First-principles data

Calculations on Zn on Al's site next to a vacancy of Al in wurtzite AlN in P63mc (net spin 3 μB at charge +1 and 2 μB at charge 0) with HSE06 hybrid DFT (remark: the same atoms are lower as another defect; the spin is unsure; may be a broken-symmetry spin state; such values missed their lab check) yield a Franck–Condon energy EFC in final charge state +1, from the ground-state geometry of initial charge state 0 of 0.59 eV, an electron–phonon coupling strength (Huang–Rhys factor) in charge state +1, from the geometry of charge state 0 of 14, an effective phonon energy ħΩ in charge state +1, along the +1/0 configuration coordinate of 34 meV, a Franck–Condon energy EFC in final charge state 0, from the ground-state geometry of initial charge state +1 of 0.74 eV, an electron–phonon coupling strength (Huang–Rhys factor) in charge state 0, from the geometry of charge state +1 of 14 and an effective phonon energy ħΩ in charge state 0, along the +1/0 configuration coordinate of 43 meV. Calculations on the Si-O pair (Si(C)–O(i)) in 4H-SiC (quasi-cubic C site, spin moment 1 μB in charge state +1 and 0 μB in charge state 0) with r2SCAN meta-GGA (remark: one charge is never the lowest (negative U); such values missed their lab check) yield a Franck–Condon energy EFC in final charge state +1, from the ground-state geometry of initial charge state 0 of 0.58 eV, an electron–phonon coupling strength (Huang–Rhys factor) in charge state +1, from the geometry of charge state 0 of 16, an effective phonon energy ħΩ in charge state +1, along the +1/0 configuration coordinate of 32 meV, a Franck–Condon energy EFC in final charge state 0, from the ground-state geometry of initial charge state +1 of 0.83 eV, an electron–phonon coupling strength (Huang–Rhys factor) in charge state 0, from the geometry of charge state +1 of 19 and an effective phonon energy ħΩ in charge state 0, along the +1/0 configuration coordinate of 41 meV. With DD-r2SCAN, we obtain for a vacancy of O in θ-Al2O3 in C2/m (on the O site with 3 Al neighbours at a mean 1.79 Å, net spin 0 μB at charge 0 and 1 μB at charge -1) (remark: such values missed their lab check) a Franck–Condon energy EFC in final charge state 0, from the ground-state geometry of initial charge state -1 of 1.33 eV, an electron–phonon coupling strength (Huang–Rhys factor) in charge state 0, from the geometry of charge state -1 of 20, an effective phonon energy ħΩ in charge state 0, along the 0/-1 configuration coordinate of 60 meV, a Franck–Condon energy EFC in final charge state -1, from the ground-state geometry of initial charge state 0 of 1.28 eV, an electron–phonon coupling strength (Huang–Rhys factor) in charge state -1, from the geometry of charge state 0 of 19 and an effective phonon energy ħΩ in charge state -1, along the 0/-1 configuration coordinate of 61 meV. With HSE06 hybrid DFT, we obtain for the S-H pair (S(O)–H(i)) in α-quartz SiO2 (N↑ − N↓ equivalent to 1 μB at q = 0 and 0 μB at q = -1, higher-lying local minimum at q = 0) (remark: one charge is never the lowest (negative U); such values missed their lab check) a Franck–Condon energy EFC in final charge state 0, from the ground-state geometry of initial charge state -1 of 1.40 eV, an electron–phonon coupling strength (Huang–Rhys factor) in charge state 0, from the geometry of charge state -1 of 50, an effective phonon energy ħΩ in charge state 0, along the 0/-1 configuration coordinate of 23 meV, a Franck–Condon energy EFC in final charge state -1, from the ground-state geometry of initial charge state 0 of 1.33 eV, an electron–phonon coupling strength (Huang–Rhys factor) in charge state -1, from the geometry of charge state 0 of 48 and an effective phonon energy ħΩ in charge state -1, along the 0/-1 configuration coordinate of 22 meV. Calculations on Mn on Ti's site in rutile TiO2 in P42/mnm (net spin 4 μB at charge -1 and 5 μB at charge -2) with HSE06 hybrid DFT (remark: depends on the cell's size; such values missed their lab check) yield a Franck–Condon energy EFC in final charge state -1, from the ground-state geometry of initial charge state -2 of 1.30 eV, an electron–phonon coupling strength (Huang–Rhys factor) in charge state -1, from the geometry of charge state -2 of 32, an effective phonon energy ħΩ in charge state -1, along the -1/-2 configuration coordinate of 36 meV, a Franck–Condon energy EFC in final charge state -2, from the ground-state geometry of initial charge state -1 of 1.22 eV, an electron–phonon coupling strength (Huang–Rhys factor) in charge state -2, from the geometry of charge state -1 of 32 and an effective phonon energy ħΩ in charge state -2, along the -1/-2 configuration coordinate of 33 meV. With r2SCAN meta-GGA, we obtain for O-site P (PO) in ZnO (total magnetic moment 1 μB for q = +4 and 0 μB for q = +3) (remark: it has rearranged away from the named sites; one charge is never the lowest (negative U); the same atoms are lower as another defect; an unsure charge correction; one charge would lose its carrier to a band; such values missed their lab check) a Franck–Condon energy EFC in final charge state +4, from the ground-state geometry of initial charge state +3 of 0.87 eV and a Franck–Condon energy EFC in final charge state +3, from the ground-state geometry of initial charge state +4 of 0.93 eV. With r2SCAN meta-GGA, we obtain for a H interstitial defect (H(i)) in sphalerite (ZnS) (total magnetic moment 0 μB for q = +1 and 1 μB for q = 0) (remark: a lower electronic state was found; one charge is never the lowest (negative U); such values missed their lab check) a Franck–Condon energy EFC in final charge state +1, from the ground-state geometry of initial charge state 0 of 2.72 eV. With HSE06 hybrid DFT, we obtain for a Ni interstitial defect (Ni(i)) in As2Se3 in C2/m (remark: a lower state may be missing; unreliable, as a larger cell changes the relaxation energy greatly; this method missed its lab check on levels) a reorganisation energy λ for hole capture by a centre of charge +1 of 0.59 eV.